Computed values

We ran TPSS on BiSnCaBaO6 (space group F-43m) (under an applied pressure of 3 GPa) and found that its calculated band gap E_g is 0.00 eV.